Simulation summary

| Formula | Symmetry | Theory | Density of states within about 0.4 eV of the Fermi level [states/eV per atom] |
|---|---|---|---|
| Ge2 Hf1 | C2/c | SOGGA11 | 0.287 |